DFT results

| Compound | Space group | System | Theory | Remark | Result |
|---|---|---|---|---|---|
| amorphous SiO2 surface bearing 4.1 OH groups per nm² | - | (benzene)(1,3-cyclohexadiene)ruthenium adsorbed on a full inhibitor layer of (dimethylamino)trimethylsilane (bound by SiMe3(NMe2) + H* → SiC3H9* + C2H7N; 2.8 per nm²), less one molecule per cell,, surface cell area 1.45 nm², p = 10 Pa | transition-state theory on HSE06-D3(BJ)//r²SCAN+rVV10 | not checked against measurements; one patch of a glass that a learned potential made; the slab has a lower form; with estimated vibrations | log10(equilibrium coverage) of the molecularly adsorbed species at 250 °C, as a fraction of sites and with reactions neglected -7.7 |
| reaction AlF* + H* → Al* + HF* on Al-terminated γ-TiAl(110) | - | - | harmonic transition-state theory on RPBE//rev-vdW-DF2 | the saddle has no imaginary mode on a rigid slab | log10(k_f/s⁻¹) at 200 °C, per site at unit coverages -14.7; log10(k_f/s⁻¹) at 300 °C, per site at unit coverages -9.7; log10(k_f/s⁻¹) at 400 °C, per site at unit coverages -6.2; log10 of the reverse rate constant in s⁻¹ at 300 °C, per site at unit coverages 10.0 |
| W2NiB2 | Immm | r2SCAN structure, axes a < b < c | r²SCAN + SOC + Boltzmann transport with a constant mean free path | the same calculation in r2SCAN missed its lab check | 295 K ordinary Hall coeff. (low field, B along a, − for electrons, + for holes) -10.4 ×10⁻¹⁰ m³/C; ordinary low-field Hall coefficient R_H for B ∥ b at 295 K (negative for electrons) -4.28 ×10⁻¹⁰ m³/C; weak-field ordinary Hall constant at 295 K for a c-axis field (positive if hole-like) 6.12 ×10⁻¹⁰ m³/C; 295 K ordinary Hall coeff. (low field, avg. over directions, − for electrons, + for holes) -2.85 ×10⁻¹⁰ m³/C |
| Cl-covered InP(110) at a coverage of 8.2 Cl atoms/nm², starting from the clean surface | - | cell area 1.47 nm² | r²SCAN+rVV10 | a rebuilt layer, which a real surface needn't reach; from a provisional projection | mean ICOHP of the intact P–In back bonds before modification, for surface P bonded to 1 Cl of the added atoms -5.07 eV; avg. ICOHP (P–In back bonds, intact), after modification, surface P bound to 1 added Cl -3.60 eV |
| a-InGaZnO (In:Ga:Zn = 3:1:1) | - | In atom (bonded to 6 O; 3.42 Å from the defect) at interstitial H (charge -1; as a hydroxyl; nearest metals In at 2.7 Å, In at 2.8 Å, In at 2.9 Å, Ga at 2.9 Å and Zn at 3.1 Å) | LAK on r²SCAN geometries | such values missed their lab check, which had only other elements; a learned potential made the glass; it may ionize in a larger cell; metals trap two of the electrons, and in HSE06 such forms are almost never as stable as charge +1; includes a lasting rearrangement of the glass | nuclear quadrupole interaction constant C_Q(¹¹⁵In) -144 MHz |
| acetylacetone (enol) adsorbed on Si0.5Ge0.5(100)-(2×1), with one H on each dimer atom | - | non-dissociative adsorption, θ = 0.82 nm⁻² | RPBE-D3//r²SCAN+rVV10 | not checked against measurements; one random arrangement of the alloy; at best metastable, as a reacted form is lower in r2SCAN+rVV10 | adsorption energy E_ads (negative = exothermic) -0.33 eV |
| 2H-WSe2 | #194 | P on the W site (P_W) | r²SCAN+rVV10 with HSE06 band edges | a further charge may be stable; this method missed its lab check | most positive stable charge state 0.00 e; lowest stable charge state q -1 e |
| α-Al2O3 | #167 | Rh on the Al site (Rh_Al) | r²SCAN with HSE06 band edges | less sure for a partly filled d or f shell; an unsure finite-size correction; the host's gap may be too narrow | (2-/4-) level relative to the valence band maximum 7.78 eV; (2-/4-) level's depth below the conduction band minimum 0.33 eV |
| a-InGaZnO (In:Ga:Zn = 1:2:1) | - | In atom (neighbours O at 2.05, 2.15, 2.16, 2.17, 2.31 and 2.42 Å; nearest metal Zn at 3.13 Å; 4.06 Å from the defect) at an O vacancy (charge +1; the missing O was bonded to 3 Ga; nearest metals Ga at 1.8 Å, Ga at 1.8 Å, Ga at 2.4 Å, Ga at 3.3 Å and Zn at 3.4 Å) | LAK on r²SCAN geometries | not checked against measurements; a learned potential made the glass; the isotropic part lacks core polarization; this form is never the stable one in HSE06 | ¹¹⁵In hyperfine tensor average (A_xx + A_yy + A_zz)/3 12.7 MHz; smallest-magnitude principal value of the ¹¹⁵In hyperfine tensor 11.6 MHz; intermediate-magnitude principal value of the ¹¹⁵In hyperfine tensor 12.2 MHz; strongest principal hyperfine coupling to the indium-115 nucleus 14.5 MHz |
| the gas-phase dissociative electron attachment e⁻ + AlH2(OSiMe3) → AlH2⁻ + OSiMe3 | - | - | ωB97M-V//ωB97X-D3(BJ) | not checked against measurements | thermochemical threshold E_th(0 K) 4.71 eV |
| otherwise hydrogen-terminated diamond(111) | - | reaction C2H2(g) → C2H2* (addition to dangling bonds; one C atom bonds to the bare site) at a bare C atom, H bonded to a neighbouring C, A = 0.88 nm² per cell | ωB97M-V//r²SCAN+rVV10 with a CCSD(T) cluster correction | not checked against measurements | precursor-state adsorption energy before reaction (negative = bound) -0.25 eV; reaction energy from separated reactants to product -1.00 eV |
| fcc Al | - | diffusion of the W_Al-v_Al complex, path: the lowest for long-range travel | DFT-r2SCAN | the same calculation in PBEsol missed its lab check | activation volume for migration (positive when the barrier increases with pressure) 1.6 Å³; biaxial strain sensitivity of the activation energy for migration, (111) plane, tension positive, signed minimum over orientations -47 meV/%; strain derivative of the migration barrier for biaxial strain in the (111) plane (tensile positive), maximum over orientations 24 meV/%; minimum strain derivative of the migration barrier over orientations, uniaxial stress along [100] (tensile strain positive) -87 meV/%; upper limit over orientations of the slope of hopping barrier versus tensile strain, uniaxial loading along [100] 39 meV/% |
| β-Si3N4(0001) covered with NH2 (6.0 nm⁻²) and NH (6.0 nm⁻²) | - | band of the bend of CH bonded to two C and Hf (mixed with the C-C stretch of CH bonded to two C and Hf; the highest in wavenumber of 5 such; one mode per cell) at the reacting site after the step N-H* + Hf(MeCp)2Me(OMe) → N-Hf(MeCp)2(OMe)* + CH4, simulation cell of 1.5 nm² | r²SCAN+rVV10 | the product may have lower forms | assigned motion's contribution to the vibrational band 38 % |
| gaseous Ga(SiH3) | - | name: (silyl)gallium | ωB97X-D3(BJ) | - | Ga–Si distance 2.545 angstrom |
| Si(001)-2×1 with adsorbed H on all spectator sites | - | band of the scissor of SiH2 bonded to two Si (one mode per cell) at the reacting site before the step Cl* + H* → HCl(g) (with one atom from each of two neighbouring top atoms that aren't dimerised (SiH-Cl and SiH-H); each site atom also has an outer H), simulation cell of 2.4 nm² | r²SCAN+rVV10 | not checked against measurements; this method's intensities are noisy on Si and Ge, and weak ones by twofold or more | infrared band strength per cell for out-of-plane polarisation 17 km/mol |
| amorphous HfO2 with a starting OH coverage of 6.7 nm⁻² and an adsorbed HCl loading of 6.7 nm⁻² | - | cell area 1.20 nm² | r²SCAN+rVV10 | a rebuilt layer, which a real surface needn't reach; one patch of a glass that a learned potential made | average Bader charge on added H atoms coordinated to 1 O 0.63 e; d_H-O (avg.), added H bound to 1 O 0.985 angstrom |
| L12 Zn3Nb | - | - | DFT-r2SCAN | not checked against measurements | dimensionless electron–phonon coupling λ_el-ph 0.189; transport electron-phonon coupling constant λ_tr 0.226; logarithmic mean phonon energy, ω_log 18.6 meV |
| reaction Ir(acac)(CO)2(g) + AlH(CH3)2(g) → IrAl(s) + CH3C(O)CHCCH2(g) + 1/3 CH3CCH(g) + 3 CO(g) + 10/3 H2(g) | - | acac: acetylacetonate | RPBE//rev-vdW-DF2 | this method missed its lab check, putting depositions too far uphill | reaction energy (electronic) 3.54 eV; free energy of reaction, ΔG_r, at 200 °C and a partial pressure of 1 bar for each gas -0.73 eV; free energy of reaction, ΔG_r, at 300 °C and a partial pressure of 1 bar for each gas -1.47 eV; free energy of reaction, ΔG_r, at 400 °C and a partial pressure of 1 bar for each gas -2.21 eV |
| InGaZnO4 (amorphous) | - | Ga atom (with a share of the trapped electrons; neighbours O at 1.90, 1.93 and 1.94 Å; nearest metal Zn at 2.49 Å; 3.8 Å from the defect) at an O vacancy (charge 0; the missing O was bonded to 2 Ga and 1 Zn; nearest metals Ga at 2.3 Å, Zn at 2.7 Å, Ga at 3.1 Å, Ga at 3.2 Å and Zn at 3.5 Å) | DFT-r2SCAN | not checked against measurements; a learned potential made the glass; includes a lasting rearrangement of the glass; with the core hole its sign may differ | Ga 1s binding energy shift without final-state effects, relative to the Ga average in the defect-free film -0.23 eV; Ga 1s binding energy shift in the initial-state approximation, relative to the same atom without the defect -0.17 eV |
| GaAs(100)-(2×2), ending in As dimers with one H each | - | etch step *AsH + HBr(g) → Br (on 2 Ga) + *AsH-H (HBr splitting its H-Br bond), cell area 1.28 nm² | rev-vdW-DF2//r²SCAN+rVV10 | not checked against measurements | forward activation barrier starting from the adsorbed reactant 0.62 eV; TS energy relative to separated reactants 0.30 eV; transition-state energy relative to the final state, E_TS − E_FS 1.17 eV; maximum energy climb along the reaction path, from any state to a later one 0.62 eV |
| amorphous Si36N22C28H54 (SiCN:H, [H] = 39 at.%) | - | reaction Si-N + HBr → Si-Br + H-N of one molecule with one Si-N bond, at one 1.76 Å bond picked as typical, with the attacked Si bonded to 1 H, 1 N and 2 C, and the leaving N to 3 Si at angles of 106° and 117° to the bond, in the product | r²SCAN+rVV10 | the glass is a bond-switching model | Bader effective charge of the Si being attacked 2.67 e; net Bader charge on the departing N -1.96 e; Bader charge of the bromine from the molecule -0.70 e; partial charge (Bader) on the transferred H 0.42 e |
| organosilicate glass (SiCOH) with CH3/Si = 2/3 (Si27C18O45H54 model) | - | one CO molecule, at the bottleneck of one simulation cell, centered 2.22 Å from the nearest atom of the unperturbed glass, shortest guest–host contact C···H 2.38 Å | transition-state theory on r²SCAN+rVV10 | not checked against measurements; the glass is a bond-switching model; a lower path may be missing; the top is approximate, as no saddle converged; uncertain by an order of magnitude or more; a real film may be far more permeable | cell-specific log10 permeability (mol/(m s Pa), dilute gas, T = 25 °C) -15.2; cell-specific log10 permeability (mol/(m s Pa), dilute gas, T = 200 °C) -14.7; cell-specific log10 permeability (mol/(m s Pa), dilute gas, T = 400 °C) -14.4 |
| the aqueous equilibrium [Y(H2O)8]³⁺ + C6H4O2²⁻ ⇌ [Y(C6H4O2)(H2O)7]⁺ + H2O | - | ligand, in any protonation state: catecholate | LC-ωPBE-D3(BJ)/SMD//B3LYP-D4 with no outer waters | the same calculation in ωB97M-V/SMD missed its lab check; the method's mean absolute error on like measurements is 8.8 log units | binding constant expressed as log10 K at 25 °C 23.2 |
| Sc(C2H5)Br2 on Al/Sc-terminated Al3Sc(111) | - | - | rev-vdW-DF2 | - | longest Sc-C bond length in the adsorbate 2.70 angstrom; length of the C–C bond in the adsorbed state 1.53 angstrom |
| Nb on W's site beside N on S's site in free-standing monolayer 2H-WS2 | - | - | DFT-HSE06 | such sites, shapes and spins missed their lab check | Bader charge of the Nb atom in charge state -2 1.79 e; N–W bond length to the nearest neighbor (q = -2) 1.99 angstrom; Bader charge of the N atom in charge state -2 -1.33 e |
| the gas-phase reaction Ru(cymene) + Si(OH)(NH2)3 → RuH(OSi(NH2)3)(cymene) | - | second reactant: a molecular model of a silanol on nitride; surface modeled: silicon nitride; cymene: p-cymene | transition-state theory with Eckart tunneling on ωB97M-V//ωB97X-D3(BJ) (ωB97X-V for some structures) | not checked against measurements; another of the model's groups binds in the highest saddle, which may lie too low; needs a change of spin, so may be far slower; overstated, as the saddle lies below the reactants | log10(k_∞/cm³ molecule⁻¹ s⁻¹) at 100 °C on the singlet surface -9.6; log10(k_∞/cm³ molecule⁻¹ s⁻¹) at 200 °C on the singlet surface -9.8; log10(k_∞/cm³ molecule⁻¹ s⁻¹) at 300 °C on the singlet surface -10.9; log10(k_∞/cm³ molecule⁻¹ s⁻¹) at 400 °C on the singlet surface -11.9 |
| HBr adsorbed on Si-terminated C54-TiSi2(111) precovered with 8.8 Br per nm² | - | 1.36 nm² cell | optB88-vdW//rev-vdW-DF2 | the same calculation in rev-vdW-DF2 missed its lab check on clean surfaces; the surface itself rearranges; an adsorbed state may be short-lived; the layer has a lower arrangement that the search missed; the search may have missed a lower arrangement of the layer; may include a further rebuilding of the surface; the layer is metastable | E_ads (negative if bound) -0.30 eV; coverage-induced change in adsorption energy from the clean surface (positive if weaker) -0.01 eV |
| bare Mo(110) surface | - | reaction Ru(tmm)(CO)3 → Ru(tmm)(CO)2* + CO* (Ru(tmm)(CO)3 = tricarbonyl(trimethylenemethane)ruthenium) at a full inhibitor layer of trimethoxy(propyl)silane (bound by Si(nPr)(OMe)3 → SiC5H13O2* + CH2O* + ½ H2; 2.0 per nm²), surface cell area 1.54 nm², p = 10 Pa | transition-state theory on optB88-vdW//r²SCAN+rVV10 | not checked against measurements; from a constrained structure, not a true saddle; the inhibitors move aside, over an unknown barrier; the top may be a constrained point on the way into the layer; with estimated vibrations | log10 of the forward rate constant from the adsorbed state (s⁻¹) at 250 °C 0.9 |
| process e⁻ + HOCO → CO + OH⁻ (dissociative attachment, gas phase) | - | parent molecule: hydroxyformyl radical | PBE0-D3(BJ)//ωB97X-D3(BJ) | not checked against measurements | thermochemical threshold E_th(0 K) -0.19 eV |
| the gas-phase dissociative ionization e⁻ + AlCl2(dmp) → AlCl2 + dmp⁺ (rearranged) + 2 e⁻ | - | dmp: 3-dimethylaminopropyl | r²SCAN-D4//ωB97X-D3(BJ) | not checked against measurements | thermochemical threshold E_th(0 K) 9.57 eV |
| V_O near the a-HfO2/a-Al2O3 interface | - | 5.5 Å into the amorphous HfO2 from interface 1, total charge +1, reaction: H in the O vacancy → the vacancy + H on a nearby anion | HISS | one path at one site in one model; not checked against measurements | E_a (forward) 3.29 eV; back-reaction barrier, E_b,rev 1.14 eV; ΔE_rxn 2.15 eV |
| Ge(100)-(2×1) with 0.5 ML OH and 0.5 ML H (one of each on every dimer, OH all on one side of the row) | - | band of the O-H stretch of weakly hydrogen-bonded OH bonded to Ge (2 modes per cell) at the reacting site after the step O-H* + SiMe3(NMe2) → O-SiMe3* + HNMe2, simulation cell of 1.3 nm² | rev-vdW-DF2 | the product may have lower forms | intensity-weighted centroid of the harmonic frequencies 3492 cm^-1 |